PBEsol predicts that a (110)-oriented RbIO<sub>3</sub> surface (space group Pmn2<sub>1</sub>) (t<sub>film</sub> = 10.9 Å) has an IP of 5.72 eV.

r2SCAN predicts that a (100)-oriented Hg<sub>5</sub>Se<sub>2</sub>Te<sub>3</sub> surface (space group I-4m2) (t<sub>film</sub> = 9.0 Å) has an IP of 5.24 eV.

sX-LDA predicts that a (010)-oriented RuPSe surface (space group P2<sub>1</sub>/c) (t<sub>film</sub> = 11.8 Å) has an IP of 5.10 eV.

r2SCAN gives a (11-20)-oriented In<sub>3</sub>GaP<sub>2</sub>Sb<sub>2</sub> surface (space group R3m) (t<sub>film</sub> = 8.6 Å) an IP of 5.10 eV.